We ran vdW-DF-cx on CrMo2Os6Si3 [Immm] and found that its computed VBM–CBM gap is 0.0 eV.
When Al3As2Sb [Cmc2_1] (in the Ga3As2Sb lattice) is calculated with DFT-HSE06, the computed VBM–CBM gap is 1.9 eV.
We ran DFT-HSE06 on Pt2Cu3Al3 [P-62m] (in the Ni2Cu3Al3 lattice) and found that its computed VBM–CBM gap is 0.0 eV.
We ran DFT-HSE06 on Ba3SrSn2S8 [C2] and found that its computed VBM–CBM gap is 3.6 eV.
When SnGe3O8 [P2/m] is calculated with PBEsol+U, the computed VBM–CBM gap is 1.4 eV.
We ran DFT-HSE06 on MgCdZn2O4 [P3m1] and found that its computed VBM–CBM gap is 1.9 eV.
When K4InI3Br2 [C2/m] is calculated with DFT (LDA), the computed VBM–CBM gap is 2.6 eV.
When Pt3Cu2 [R-3m] (16 GPa) is calculated with DFT-HSE06, the computed VBM–CBM gap is 0.0 eV.
When CN2OS2 [P212121] (at 2 GPa) is calculated with DD-r²SCANH, the computed VBM–CBM gap is 4.3 eV.
When Sc2InGaN4 [P2/m] (+1.6% biaxial strain in the (001) plane) is calculated with DD-r²SCANH, the computed VBM–CBM gap is 2.6 eV.
We ran evGW0@PBEsol on ScZnRhO4 [Imma] and found that its computed VBM–CBM gap is 2.1 eV.
We ran DFT-PBEsol on SnGe3 [P-4m2] (-0.5% (001) biaxial strain) and found that its computed VBM–CBM gap is 0.0 eV.
When CaSe2 [I4/mcm] is calculated with PBEsol0, the computed VBM–CBM gap is 1.9 eV.
When ScAuPtZn [F-43m] is calculated with MS1, the computed VBM–CBM gap is 0.0 eV.
When BP [Fm-3m] is calculated with GFN1-xTB (tight binding), the computed VBM–CBM gap is 0.0 eV. As measured, BP (F-43m) has a band gap of 2.0 eV (298 K).
We ran WC on Ga4AlSb5 [Imm2] (+6.75% shear strain between [001] and [010]) and found that its computed VBM–CBM gap is 0.0 eV. In the lab, Al0.2Ga0.8Sb (alloy, F-43m) shows a band gap of 0.94 eV (300 K, cast ingot, p-type 8.6e17 to 2.8e18 cm-3, optical).
We ran HSE06+D3(BJ) on AlAsSiSe [P3m1] and found that its computed VBM–CBM gap is 1.5 eV.
When Cu2ZnGeTe2Se2 [P1] is calculated with TPSSh, the computed VBM–CBM gap is 0.7 eV.
When Hf2CrIn [P4/mmm] (uniaxially strained by +2.4% along [100]) is calculated with OFR2, the computed VBM–CBM gap is 0.0 eV.
When ZrVAs2 [P6_3mc] is calculated with AM05 (remark: not the ground state), the computed VBM–CBM gap is 0.0 eV.
We ran DFT-r2SCAN on NiAu2Ga [Pmmm] and found that its computed VBM–CBM gap is 0.0 eV.
We ran DD-r²SCANH on AlSe2 [P-1] and found that its computed VBM–CBM gap is 2.4 eV.
When CrRh [Pmma] is calculated with HSE03, the computed VBM–CBM gap is 0.0 eV.
When ScBN2 [P2/m] is calculated with DFT-HSE06, the computed VBM–CBM gap is 0.0 eV.
When SnGeSTe [Cm] is calculated with DFT-HSE06, the computed VBM–CBM gap is 0.5 eV.
We ran TM on Sc3GaN4 [C2/m] (in the Sc3InN4 lattice) and found that its computed VBM–CBM gap is 0.7 eV.
When TaVGa [Imma] (-0.5% (100) biaxial strain) is calculated with DFT-HSE06, the computed VBM–CBM gap is 0.0 eV.
We ran r²SCAN+SOC on Pt3Zn5 [Cmmm] and found that its computed VBM–CBM gap is 0.0 eV.
We ran PBE0-1/3 on In5GaP5As [Pmm2] and found that its computed VBM–CBM gap is 2.4 eV.
When Sr4PbSe5 [I4/m] is calculated with HSE12s, the computed VBM–CBM gap is 2.7 eV.
We ran HSE12s on TiNbAl2 [Pmn2_1] and found that its computed VBM–CBM gap is 0.0 eV.
We ran mBJ on InSbO4 [Cmcm] and found that its computed VBM–CBM gap is 3.1 eV.